{"compound": "AsTeS3", "space_group": "P21/c", "system": "(011) surface, ending in S over Te, from the bulk band edges", "method": "hybrid DFT (HSE06)", "IP [eV]": 5.30}
{"compound": "9R-barium manganite (101̄4)", "system": "a half-occupied layer of O termination above Mn, from the bulk band edges", "method": "hybrid DFT (HSE06)", "IP [eV]": 6.87}
{"compound": "double perovskite cesium sodium yttrium chloride (111)", "system": "a half-occupied layer of Na termination above CsCl₃, from the bulk band edges", "method": "r2SCAN+rVV10", "IP [eV]": 6.30}
{"compound": "orthorhombic Y₂CrS₄ (100)", "space_group": "Pca2₁", "system": "S termination above 2 S, from the bulk band edges", "method": "hybrid DFT (HSE06)", "IP [eV]": 5.45}
{"compound": "dehydrated dioptase (copper metasilicate)", "system": "(112̄0) surface, 2 O termination above Si, from the bulk band edges", "method": "DFT (r2SCAN)", "IP [eV]": 8.25}
{"compound": "monoclinic Ag₂HgSnSe₂S₂ (100)", "space_group": "C2", "system": "Ag termination above Se, from the bulk band edges", "method": "hybrid DFT (HSE06)", "IP [eV]": 5.59}
{"compound": "monoclinic Ba₂SnF₈ (010)", "space_group": "C2/m", "system": "2 F termination above Ba₂SnF₄, from the bulk band edges", "method": "DFT (r2SCAN)", "IP [eV]": 8.03}
{"compound": "triclinic C₇H₆CuMo₂N₄O₇ (102)", "space_group": "P1̄", "system": "O (out of OH) termination above O, O, H (out of OH) and MoC₃OH₃, from the bulk band edges", "method": "r2SCAN+rVV10", "IP [eV]": 6.76}
{"compound": "monoclinic Bi₃CuO₆ (110)", "space_group": "P2/m", "system": "O termination above O and BiO, from the bulk band edges", "method": "DFT (r2SCAN)", "IP [eV]": 5.71}
{"compound": "orthorhombic MgCd₂S₃ (100)", "space_group": "Cmc2₁", "system": "CdS termination above MgS, from the bulk band edges", "method": "hybrid DFT (HSE06)", "IP [eV]": 7.04}
{"compound": "orthorhombic Bi₂TiO₅ (101)", "space_group": "Pnma", "system": "O termination above Ti and 2 O, from the bulk band edges", "method": "hybrid DFT (HSE06)", "IP [eV]": 6.16}
{"compound": "orthorhombic Ge₄Se₃S (100)", "space_group": "Pmn2₁", "system": "Ge₂SeS termination above Ge₂Se₂, from the bulk band edges", "method": "hybrid DFT (HSE06)", "IP [eV]": 4.67}
{"compound": "rhombohedral TlSmSe₂ (0001)", "space_group": "R3̄m", "system": "a half-occupied layer of Tl termination above Se, from the bulk band edges", "method": "hybrid DFT (HSE06)", "remark": "4f levels left out", "IP [eV]": 3.87}
{"compound": "tetragonal Y₂Be₂GeO₇ (100)", "space_group": "P4̄2₁m", "system": "O termination above Y, from the bulk band edges", "method": "DFT (r2SCAN)", "IP [eV]": 6.49}
{"compound": "hexagonal Ba₄Ta₂O₉ (0001)", "space_group": "P6₃/m", "system": "a half-occupied layer of Ba termination above 3 O, from the bulk band edges", "method": "hybrid DFT (HSE06)", "IP [eV]": 4.26}
{"compound": "Ba2GeS4", "space_group": "Pnma", "system": "(001) surface, ending in Ba over 2 S, from the bulk band edges", "method": "r2SCAN+rVV10", "IP [eV]": 4.81}
{"compound": "orthorhombic lanthanum rhodate (001)", "system": "2 O termination above O, from the bulk band edges", "method": "hybrid DFT (HSE06)", "IP [eV]": 5.32}
{"compound": "β-PtO2", "space_group": "Pnnm", "system": "(010) surface, ending in O over Pt, from the bulk band edges", "method": "hybrid DFT (HSE06)", "IP [eV]": 8.27}
{"compound": "monoclinic Cu₂ZnSiTeS₃ (111̄)", "space_group": "Cm", "system": "a half-occupied layer of Zn termination above S, from the bulk band edges", "method": "DFT (r2SCAN)", "IP [eV]": 5.16}
{"compound": "orthorhombic LiZn(SO₄)F (lithium zinc fluorosulfate)", "space_group": "Pnma", "system": "(001) surface, 2 O termination above Zn, from the bulk band edges", "method": "DFT (r2SCAN)", "IP [eV]": 7.64}
{"compound": "MgB7", "space_group": "Imma", "system": "(010) surface, ending in B over B and 3 B, from the bulk band edges", "method": "DFT (r2SCAN)", "IP [eV]": 4.80}
{"compound": "tetragonal GdBi₂O₄I (102)", "space_group": "P4/mmm", "system": "O termination above O and GdBi₂I, from the bulk band edges", "method": "hybrid DFT (HSE06)", "IP [eV]": 6.11}
{"compound": "orthorhombic Ba₄FeRuO₈ (010)", "space_group": "Cmmm", "system": "Ba₂O₂ termination above FeRuO₄, from the bulk band edges", "method": "r2SCAN+U", "IP [eV]": 3.13}
{"compound": "kosmochlor (NaCrSi₂O₆)", "system": "(111̄) surface, NaO termination above SiO, from the bulk band edges", "method": "hybrid DFT (HSE06)", "IP [eV]": 7.71}
{"compound": "monoclinic NaPb₂IO₆ (100)", "space_group": "P2₁/c", "system": "a half-occupied layer of Na termination above O, from the bulk band edges", "method": "hybrid DFT (HSE06)", "IP [eV]": 5.60}
{"compound": "α-lanthanum metaborate (110)", "system": "O termination above O and B, from the bulk band edges", "method": "DFT (r2SCAN)", "IP [eV]": 7.66}
{"compound": "tetragonal ZnBeSi₂N₄ (110)", "space_group": "I4̄", "system": "ZnSiN₂ termination above N, from the bulk band edges", "method": "DFT (r2SCAN)", "IP [eV]": 6.19}
{"compound": "Sn5O2(PO4)2", "space_group": "P-1", "system": "(010) surface, ending in O over O and 2 Sn, from the bulk band edges", "method": "DFT (r2SCAN)", "IP [eV]": 6.27}
{"compound": "rhombohedral Zn₂SiO₄ (zinc silicate)", "space_group": "R3̄", "system": "(112̄0) surface, a half-occupied layer of O termination above 2 O and Zn₂Si, from the bulk band edges", "method": "hybrid DFT (HSE06)", "IP [eV]": 8.84}
{"compound": "monoclinic PdSeO₄ (palladium selenate)", "space_group": "C2/c", "system": "(021) surface, O termination above a half-occupied layer of Pd and Se, from the bulk band edges", "method": "DFT (r2SCAN)", "IP [eV]": 7.38}
{"compound": "monoclinic MgIn₂F₄ (110)", "space_group": "C2/c", "system": "In termination above F, from the bulk band edges", "method": "hybrid DFT (HSE06)", "IP [eV]": 4.23}
{"compound": "La2ScAlS6", "space_group": "P21/c", "system": "(10-1) surface, ending in S over S and S, from the bulk band edges", "method": "hybrid DFT (HSE06)", "IP [eV]": 6.29}